First-principles data

r²SCAN predicts that a dilute Rh dopant in Ir2B in P63/mmc, #194 has a heat of solution of Rh of -0.24 eV, a heat of solution of Rh at saturation of 0.02 eV and a change of volume by one atom of Rh of -0.6 Å³. r²SCAN gives a dilute Rh dopant in Hf2YN3 in P-3m1, #164 a heat of solution of Rh of 2.33 eV, a heat of solution of Rh at saturation of 2.88 eV and a change of volume by one atom of Rh of 4.7 Å³.